First-principles data

r2SCAN on r2SCAN+rVV10 geometries gives a surface Rh atom (bonded to 9 Rh, and to Cl and Ta of the adsorbate; 0.2 Å above the adsorbate-free surface's top heavy atom; one of 2 alike) beside intact adsorbed TaCl5 on bare Rh(111) surface (coverage = 1.01/nm2) a Bader charge of Rh (ground state) of -0.03 e and a Bader charge of Rh (with the core hole, counting its charge) of -0.13 e.